Computed values

cubic molybdenum (#229), (100) cleavage through a layer of substitutional Ca on Mo sites, 2.52 Ca per nm² or 1 per 4 primitive cells of the plane, neutral cell, cut between atomic planes 1.58 Å apart / r2SCAN meta-GGA (remark: not checked against measurements; r2SCAN probably overstates the clean faces' magnetism) / change in the work of rigid separation from the pure host value, per calcium atom -3.40 eV / maximum traction under rigid separation 34.8 GPa / relative change in peak traction with respect to the pure crystal -18.9 %